DFT results

| Crystal | Case | Method | Remark | BE(Ru 3d5/2) relative to the Fermi edge with single-line experimental calibration [eV] | Ru 3d5/2 binding energy shift relative to the substrate peak [eV] | Ru 3d5/2 CLS in the initial-state approximation, relative to the substrate peak [eV] | ΔBE_final(Ru 3d5/2) vs. substrate peak [eV] |
|---|---|---|---|---|---|---|---|
| bare Ru(0001) surface | surface Ru atom (bonded to 9 Ru, and to Si of the adsorbate; level with the adsorbate-free surface's top heavy atom; one of 3 alike) beside intact adsorbed SiF2, areal coverage of 0.99 per square nanometer | r2SCAN ΔSCF on r2SCAN+rVV10 geometries | its lab check passed, but had no case like this | 279.58 | -0.41 | -0.42 | 0.01 |